DFT results

C15 HfZn2, strained +1.5% in shear between [001] and [110]
functional: DFT-PBEsol
avg. NN distance rNN: 2.691 angstrom
smallest first-neighbour distance of zinc: 2.543 angstrom
longest Zn–X distance (X = first-shell neighbor): 2.570 angstrom

tetragonal potassium tantalum bismuth oxide (K3TaBi2O9) (P4/mmm), constrained to the K3TaNb2O9 lattice
functional: DFT-r2SCAN
avg. NN distance rNN: 2.146 angstrom
⟨dNN⟩ (Bi site, 6-fold coordination): 2.011 angstrom

rhombohedral ordered Ga0.5Al0.5N (R-3m), constrained to the ScAlN2 lattice
functional: DFT-PBEsol
avg. NN distance rNN: 2.126 angstrom
⟨dNN⟩ (Ga site, 6-fold coordination): 2.162 angstrom

trigonal ordered SnS0.25Se1.25Te0.5 (P3m1), +3% (0001) biaxial strain, out-of-plane dimension fixed
functional: PBE+D3(BJ)
avg. NN distance rNN: 2.791 angstrom
smallest first-neighbour distance of tellurium: 2.940 angstrom
longest Te–X distance (X = first-shell neighbor): 2.949 angstrom